{"formula": "rhombohedral ScGeBiTe4", "sg": "R3m", "xc": "rev-vdW-DF2", "electron band mass [m₀]": 0.50}
{"formula": "orthorhombic Pd2S3", "sg": "Pmmn", "case": "neutral Vac_Pd, 30-atom cell, Pd-rich", "xc": "r2SCAN+rVV10+SOC", "remark": "doubtful: it includes the strain energy of another functional's geometry", "defect formation enthalpy ΔH_f [eV]": 2.01}
{"formula": "trigonal ZrP2O6F2", "sg": "P-3m1", "case": "isolated sheet, 2 layers", "xc": "rev-vdW-DF2", "ionization potential [eV]": 8.20}
{"formula": "trigonal LaCa4Sr2", "sg": "P3m1", "case": "(11-20) surface plane, 9.7 Å film", "xc": "HSE06", "calculated band gap E_g [eV]": 0.00}
{"formula": "LiYF4", "sg": "I41/a", "case": "neutral Y-on-Li antisite, 24-atom cell, from the pure elements", "xc": "r2SCAN+D3(BJ)", "defect formation enthalpy ΔH_f [eV]": 3.41}
{"formula": "Ga2Al3P5", "sg": "C2", "case": "Si substituting for Al (site 2 of 2), 1 in 9", "xc": "PET-MAD-S 1.6 (machine-learned potential)", "ΔE_sub [eV]": 1.11}
{"formula": "tetragonal PtTi2Si2", "sg": "P4/mbm", "case": "(100) surface plane, 9.3 Å film", "xc": "r2SCAN", "average nearest-neighbour interatomic distance [angstrom]": 2.466, "height difference between the highest and lowest nuclei in the film [angstrom]": 8.159, "minimum atomic pair distance r_min [angstrom]": 2.317}
{"formula": "V2Ta Laves phase", "sg": "Fd-3m", "case": "Zr_Ta, 1 in 8", "xc": "revTPSS", "electronic density of states near the Fermi level (within about 0.4 eV) [states/eV per atom]": 1.405}
{"formula": "tetragonal In4Pd3Ir", "sg": "P4/mmm", "case": "neutral Vac_In (next to 6 In and 8 Pd), 32-atom cell", "xc": "PBEsol", "electronic density of states near the Fermi level (within about 0.4 eV) [states/eV per atom]": 0.377}
{"formula": "orthorhombic Cd3Se2Te", "sg": "Imm2", "case": "S_Se, 1 in 10", "xc": "r2SCAN", "a-axis lattice constant [angstrom]": 4.429, "b [angstrom]": 13.28, "unit cell dimension c [angstrom]": 6.241, "average distance from the dopant site to its 4 nearest neighbors [angstrom]": 2.571, "volume change per atom [%]": -0.831}
{"formula": "TiTaAl4", "sg": "I-4m2", "case": "neutral Al vacancy (next to 8 Al and 4 Ta), 24-atom cell, from the pure elements", "xc": "PBEsol", "defect formation enthalpy ΔH_f [eV]": 1.72}
{"formula": "orthorhombic In2AsSb", "sg": "Pmc21", "xc": "PET-OMat-S (machine-learned potential)", "isotropic shear modulus μ (Hill approximation) [GPa]": 22.16, "Young's modulus E in the Hill approximation [GPa]": 56.74, "VRH Poisson's ratio": 0.280, "Vickers hardness (empirical model) [GPa]": 3.346, "aggregate compressional wave velocity V_P [km/s]": 3.680, "speed of sound (shear waves, polycrystal) [km/s]": 2.034}